Al4InP3Se3 (Pmm2)
functional: r²SCAN+D3(BJ)-ATM
volume: 23.3 Å³ per atom

NaMoAl2F6 (Fm-3m), on the lattice of NaMoTl2F6
functional: MVS
magnetic moment: 0.30 μB per atom